First-principles data

Calculations on Bi15O24Y (Pm, monoclinic) with r²SCAN+rVV10 yield a net magnetization of 0.00 Bohr magnetons per atom. Calculations on AgI(203) surface (P4/nmm, tetragonal) with r²SCAN+rVV10 (remark: perhaps lowered by a distortion) yield a surface formation energy of 0.26 J m-2. Calculations on wurtzite Ge0.5Si0.5 (P63mc, hexagonal) with HSE06 yield a calculated direct gap E_g^dir of 1.12 eV and a calculated electronic band gap E_g with SOC included of 0.89 eV. In the lab, Ge0.5Si0.5 (alloy, amorphous) shows an optical gap of 1.43 eV (film, hydrogenated a-Si,Ge:H, about 50 at.% Ge, magnetron sputtered, Tauc plot). Calculations on Co4Ir5 (Immm, orthorhombic) with r2SCAN yield a formation energy per atom of 0.07 eV atom⁻¹. With r2SCAN, we obtain for Co3Ga4Ni4Zn (P3m1, trigonal) (remark: the magnetic order is undecided) a net magnetization of 0.43 Bohr magnetons per atom. Calculations on ordered InSe0.25S0.75 (Pmn21, orthorhombic) with r²SCAN+rVV10 yield a calculated density of 4.36 g cm⁻³, a formation energy ΔE_cp relative to the most competing phases of 143 meV/atom and a cohesive energy E_c of 3.36 eV atom⁻¹. Calculations on Bi11MoO28PtTa3(100) surface (P1, triclinic) with r2SCAN yield a surface formation energy of 0.63 J m-2. With HSE06, we obtain for CuKSe2TeZr (Pnma, orthorhombic) a calculated bandgap of 0.48 eV.